Simulation summary

In-Ga-O in the amorphous phase (In:Ga at. ratio 3:1), O atom (bonded to 3 In; 3.61 Å from the defect) at interstitial H (charge -1; as H on metal; nearest metals In at 1.8 Å, In at 2.0 Å, Ga at 2.8 Å, In at 3.0 Å and Ga at 3.1 Å) by HSE06 on r2SCAN geometries (remark: such values missed their lab check; a learned potential made the glass; usually not the lowest form at this charge) => ¹⁷O QCC (C_Q) 5.54 MHz
clean molybdenum (110) surface, reaction Mo(NMe2)4 → C8H23MoN4* + H* (by C-H scission; Mo(NMe2)4 = tetrakis(dimethylamido)molybdenum) at a full inhibitor layer of aniline (bound by aniline → C6H6N* + ½ H2; 2.6 per nm²), 1.54 nm² periodic slab, gas held at 10 Pa by transition-state theory on optB88-vdW//r2SCAN+rVV10 (remark: not checked against measurements; an unconfirmed saddle; the inhibitors move aside, over an unknown barrier; with estimated vibrations) => log10[k(250 °C)/s⁻¹] for the adsorbed precursor state reacting -5.5
ligand redistribution NbCl$_5$(g) + SiH(CH$_3$)$_3$(g) → NbHCl$_4$(g) + SiCl(CH$_3$)$_3$(g) by PW6B95-D3(BJ)//ωB97X-D3(BJ) (remark: not checked against measurements) => activation enthalpy ΔH‡ at 298 K for the singlet pathway from isolated reactants 37.2 kJ/mol
the reaction MoOCl4* + SiCl3* → MoOCl3* + SiCl4* on Si-terminated tetragonal MoSi2(112) by harmonic transition-state theory on RPBE//rev-vdW-DF2 (remark: the surface itself rearranges; a lower path, on which other bonds change too, may exist; a much lower path may exist; further bonds break past the saddle) => 200 °C forward rate constant per site at unit coverages, log10(k/s⁻¹) -10.0, 300 °C forward rate constant per site at unit coverages, log10(k/s⁻¹) -5.9, 400 °C forward rate constant per site at unit coverages, log10(k/s⁻¹) -3.1
In-Zn-O in the amorphous phase (In:Zn at. ratio 1:1), In atom (with a share of the trapped electrons; neighbours O at 2.11, 2.14, 2.26 and 2.46 Å; nearest metal In at 2.83 Å; 1.69 Å from the defect) at an O vacancy holding one H (charge -1; as H on metal; the missing O was bonded to 3 In and 1 Zn; nearest metals In at 1.7 Å, In at 2.3 Å, In at 2.5 Å, In at 2.5 Å and Zn at 3.5 Å) by LAK on r2SCAN geometries (remark: such values missed their lab check, which had only other elements; a learned potential made the glass; it may ionize in a larger cell; metals trap two of the electrons, and in HSE06 such forms are almost never as stable as charge +1) => ¹¹⁵In quadrupole coupling C_Q (eQV_zz/h) -168 MHz, electric field gradient asymmetry parameter 0.67
dissociative ionization of gaseous SnFCl$_3$ into SnCl$_3$ + F⁺ + 2 e⁻ by electron impact by B2GP-PLYP-D3(BJ)//ωB97X-D3(BJ) (remark: not checked against measurements) => thermochemical threshold E$_{th}$(0 K) 21.91 eV
coherently strained Zn film on a WSe$_2$ monolayer by PBEsol (remark: the same calculation in r2SCAN+rVV10 missed its lab check on wetting) => energy per atom to add ML 1, referenced to strain-free bulk metal (negative if wetting) 0.99 eV, differential formation energy per atom of monolayer 2 (reference: unstrained bulk metal) 0.37 eV, differential formation energy per atom of monolayer 3 (reference: unstrained bulk metal) 0.24 eV, first-monolayer wetting energy per unit area relative to the bulk metal (negative = wetting) 1.71 J/m², energy released per atom on forming the first monolayer from free gas-phase atoms (positive if exothermic) 0.60 eV
reconstructed clean β-Ga$_2$O$_3$(010) surface after adsorption of 5.1 HF molecules per nm², removal of one surface atom as GaF3(g), surface unit cell of 1.37 nm² by HSE06//r2SCAN+rVV10 (remark: not checked against measurements; a rebuilt layer, which a real surface needn't reach; an upper bound) => removal energy of the most easily removed site found, with surface species providing any ligands 4.24 eV